First-principles data

crystal & case & method & remark & energy required for desorption of the etch product [eV] \\
\hline
m-HfO2(-111) fluorinated to 18.3 F per nm² & reaction Hf(py)* + 4 F* → Hf vacancy + HfF4(py)(g) (py = pyridine) at a top Hf atom (originally bonded to already come out onto the surface, 6.3 Å from its site, and has 6 F), rebuilt surface, 1.31 nm² simulation cell & ωB97M-V//r2SCAN+rVV10 & not checked against measurements; the surface has many rebuilt forms, and lower ones may exist; the surface is metastable, as it has a lower form & 3.56 \\
NiCl2(10-14) & reaction Ni(SCH3)* + Cl* → Ni vacancy + NiCl(SCH3)(g) at a top Ni atom (originally bonded to 5 Cl), periodic surface cell, 1.44 nm² in area & HSE06-D3(BJ)//r2SCAN+rVV10 & not checked against measurements & 3.70 \\